Calculated properties

Within DFT (r2SCAN), W7Rh2Al (P4/mmm) is found to have a volume per atom of 15.3 Å³ per atom.
Ta4TeS7 (P3m1) was studied in r2SCAN+rVV10, where its formation energy per atom equals -1.07 eV per atom.